amorphous Ga-Zn oxide (Ga:Zn = 1:1), Zn atom (bonded to 3 O; to 4 O without the defect; 2.56 Å from the defect) at an O vacancy holding one H (charge -1; as H on metal; the missing O was bonded to 1 Ga and 3 Zn; nearest metals Ga at 1.8 Å, Zn at 2.6 Å, Zn at 2.6 Å, Zn at 2.7 Å and Ga at 2.8 Å) / HSE06 on r²SCAN geometries (remark: such values missed their lab check; a learned potential made the glass; metals trap two of the electrons; includes a lasting rearrangement of the glass; the sign means little, as η is near 1) / ⁶⁷Zn NMR quadrupolar coupling parameter C_Q: -19.4 MHz
a-In–Ga–Zn–O with cation ratio In:Ga:Zn = 1:1:4, Zn atom (bonded to 4 O; 3.89 Å from the defect) at an O vacancy (charge +2; the missing O was bonded to 4 Zn; nearest metals Zn at 1.9 Å, Zn at 2.0 Å, Zn at 2.2 Å, Zn at 2.5 Å and Zn at 3.4 Å) / LAK on r²SCAN geometries (remark: such values missed their lab check; a learned potential made the glass; includes a lasting rearrangement of the glass) / ⁶⁷Zn NMR quadrupolar coupling parameter C_Q: 12.1 MHz
a-In–Ga–Zn–O with cation ratio In:Ga:Zn = 3:2:1, Zn atom (bonded to 5 O; to 4 O without the defect; 3.77 Å from the defect) at interstitial H (charge -1; as a hydroxyl; nearest metals Ga at 2.3 Å, Zn at 2.6 Å, In at 2.7 Å, Ga at 2.7 Å and Ga at 3.0 Å) / LAK on r²SCAN geometries (remark: such values missed their lab check; a learned potential made the glass; it may ionize in a larger cell; metals trap two of the electrons, and in HSE06 such forms are almost never as stable as charge +1) / ⁶⁷Zn NMR quadrupolar coupling parameter C_Q: -17.9 MHz
amorphous In-Ga-Zn oxide (In:Ga:Zn = 2:1:2), Zn atom (bonded to 4 O at 1.88 to 2.03 Å), defect-free, quenched sample 7 / r²SCAN with semicore states (remark: such values missed their lab check; a learned potential made the glass) / ⁶⁷Zn NMR quadrupolar coupling parameter C_Q: 18.7 MHz
amorphous ternary oxide containing indium and zinc in a mole ratio of 1 to 3, Zn atom (bonded to 4 O; 2.95 Å from the defect) at interstitial H (charge -1; as a hydroxyl; nearest metals In at 2.6 Å, Zn at 2.7 Å, In at 2.7 Å, Zn at 2.9 Å and Zn at 2.9 Å) / r²SCAN (remark: such values missed their lab check; a learned potential made the glass; it may ionize in a larger cell; metals trap two of the electrons, and in HSE06 such forms are almost never as stable as charge +1; includes a lasting rearrangement of the glass) / ⁶⁷Zn NMR quadrupolar coupling parameter C_Q: -21.3 MHz / quadrupolar asymmetry: 0.81
amorphous ternary oxide containing gallium and zinc in a mole ratio of 1 to 5, Zn atom (bonded to 3 O and 1 H; to 4 O without the defect; 1.67 Å from the defect) at an O vacancy holding one H (charge +1; as H on metal; the missing O was bonded to 4 Zn; nearest metals Zn at 1.9 Å, Zn at 2.0 Å, Zn at 2.0 Å, Zn at 2.4 Å and Zn at 3.1 Å) / LAK on r²SCAN geometries (remark: such values missed their lab check; a learned potential made the glass) / ⁶⁷Zn NMR quadrupolar coupling parameter C_Q: -18.0 MHz
amorphous ternary oxide containing gallium and zinc in a mole ratio of 2 to 1, Zn atom (bonded to 4 O; 2.52 Å from the defect) at interstitial H (charge -1; as a hydroxyl; nearest metals Ga at 2.3 Å, Zn at 2.5 Å, Ga at 2.7 Å, Zn at 2.8 Å and Ga at 2.9 Å) / HSE06 on r²SCAN geometries (remark: such values missed their lab check; a learned potential made the glass; metals trap two of the electrons; the sign means little, as η is near 1) / ⁶⁷Zn NMR quadrupolar coupling parameter C_Q: -23.5 MHz
amorphous Ga-Zn oxide (Ga:Zn = 1:2), Zn atom (bonded to 4 O at 1.95 to 2.12 Å), defect-free, quenched sample 5 / LAK on r²SCAN geometries (remark: such values missed their lab check; a learned potential made the glass) / ⁶⁷Zn NMR quadrupolar coupling parameter C_Q: 24.8 MHz